Simulation summary

Formula; Symmetry; Case; Theory; Remark; Result
In₅Al₃AsPSb₆; Pm; -; PBEsol; -; "average nearest-neighbor distance around As (CN = 4) 2.600 angstrom; average nearest-neighbor distance around P (CN = 4) 2.510 angstrom"
ordered Mg₀.₅Cd₀.₅S; R3m; (112̄0) face, 8.1 Å thick film; r2SCAN; -; "average nearest-neighbor distance 2.418 angstrom; z_max − z_min of the slab's atomic positions 6.613 angstrom; shortest nearest-neighbor distance 2.368 angstrom"
hexagonal cadmium(II) selenide; -; (101̄0) face, 14.9 Å thick film; WC; -; surface energy γ 0.34 J m-2
BaAlSiH; P3m1; (112̄0) face, 4.3 Å thick film; MACE-MPA-0 (machine-learned potential); -; surface energy γ 0.79 J m-2
Fe₂PtNi; Pmmm; (110) face, 4.2 Å thick film; WC; -; "density of states within about 0.2 eV of the Fermi energy 1.063 states/eV per atom; spin polarization near EF -61.46 %; largest local magnetic moment (spin contribution) 2.918 Bohr magnetons"
hafnium nitride bromide (HfNBr); -; neutral vacancy on the nitrogen sublattice (VN) in a sheet, 24-atom supercell; PBEsol; doubtful; workfunction 3.85 eV
AuCu₃Sn₄; C2/m; -; PBE; -; mean atomic volume 20.5 A^3/atom
CsCNS; Pnma; (100) face, 4.1 Å thick film; r2SCAN; -; ionization potential (IP) 6.08 eV
Sn₆C₅Ge; P3m1; boron substituting for carbon (BC) (site 5 of 5), 1 in every 15 substituted; LDA; doubtful: it includes the strain energy of another functional's geometry; substitutional energy -1.09 eV
ordered Al₀.₂₅Ga₀.₇₅N; -; 2D slab; r2SCAN; -; ionization potential (IP) 5.53 eV
L10 NiCu; -; (101) face, 6.0 Å thick film; PET-MAD-S 1.6 (machine-learned potential); -; surface energy γ 1.97 J m-2
Fe₂CoNi; Pmmm; -; PBE; -; "density of states within about 0.2 eV of the Fermi energy 1.006 states/eV per atom; Fermi velocity averaged over the Fermi surface 2.901 10⁵ m/s; spin polarization near EF -66.49 %; largest local magnetic moment (spin contribution) 2.623 Bohr magnetons"
ordered In₀.₇₅Ga₀.₂₅N; R3m; (112̄0) face, 5.2 Å thick film; r2SCAN; doubtful: it includes the strain energy of another functional's geometry; surface energy γ 1.55 J m-2
Li₃Ga₂; R3̄m; (0001) face, 18.4 Å thick film; r2SCAN; doubtful: it includes the strain energy of another functional's geometry; surface energy γ 1.98 J m-2
CdHgSeTe; P3m1; (11-20) surface, 6.7 Å film; PBEsol; -; theoretical band-gap energy 1.26 eV
GaAlTeO₆; P4̄2₁m; -; PBE; -; "reciprocal of the direction-averaged inverse hole effective mass 1.435 m_e; G_VRH 110.7 GPa; polycrystalline Young's modulus (Hill) 277.6 GPa; elastic tensor component C11 255.2 GPa; elastic tensor component C12 140.6 GPa"
CsRbPtI6; F-43m; -; PBE; -; electron band mass 0.44 m_e
HfSiTe; P4/nmm; -; optB88-vdW; -; density of states within about 0.4 eV of the Fermi energy 0.222 states/eV per atom
In₈Te₄Se₃S; -; 2D slab; PBEsol; doubtful; electron affinity (EA) 4.21 eV
CdHg₂Te₃; P2; indium substituting for mercury (InHg) (site 2 of 3), 1 in every 8 substituted; LDA; -; "a 6.488 angstrom; lattice parameter b 6.478 angstrom; unit-cell edge length c 10.21 angstrom; avg. dopant–NN distance (4 neighbors) 2.834 angstrom; relative variation of the volume per atom 1.269 %"
Ga₄AlP₃As₂; Cm; neutral vacancy on the phosphorus sublattice (VP) (next to 2 Al and 2 Ga), 30-atom supercell; LDA; -; theoretical occupied-unoccupied gap 0.000 eV
CaCo₂P₂; I4/mmm; neutral phosphorus-on-cobalt antisite (PCo), 25-atom supercell; LDA; doubtful; total spin magnetic moment of the cell 4.017 Bohr magnetons
Li3Al2GaO6; C2/m; -; PBE; -; formation energy -2.59 eV per atom
Re₃MoSb₂S₄; Pm; -; MACE-MPA-0 (machine-learned potential); -; "G_VRH 43.95 GPa; polycrystalline Young's modulus (Hill) 109.9 GPa; ω_max(Γ) of the simulation cell 380.0 cm-1; mixing energy relative to Mo₂SbS₂ and Re₂SbS₂ in the P21/m structure 2.901 meV per atom; Poisson's ratio (Voigt–Reuss–Hill average) 0.251; polycrystalline P-wave velocity 3.813 km/s"
ordered Mg₀.₅Zn₀.₅O; P3m1; (112̄0) face, 6.6 Å thick film; PW91; -; ionization potential (IP) 5.82 eV
InGa2P3; I-4m2; -; PBEsol; -; mean atomic volume 21.8 A^3/atom
Y₂Sc₂InN₅; I4/mmm; (110) face, 7.1 Å thick film; PBE; -; ionization potential (IP) 3.42 eV
Si₂CGe; Pm; -; PBEsol; -; density of states within about 0.4 eV of the Fermi energy 0.087 states/eV per atom
TiP-type HfAs; P63/mmc; (11-20) surface, 3.8 Å film; PBEsol; -; surface energy γ 1.22 J m-2
akimotoite (magnesium metasilicate); R3̄; (0001) face, 13.7 Å thick film; PBE+D3(BJ); -; ionization potential (IP) 5.27 eV
orthorhombic ZnGeN2; Pna21; (010) surface, 9.6 Å film; PBE; -; ionization potential (IP) 5.98 eV
HfWO₅; Pm; neutral tungsten self-interstitial (Wᵢ), 28-atom supercell; PW91; -; density of states within about 0.4 eV of the Fermi energy 0.301 states/eV per atom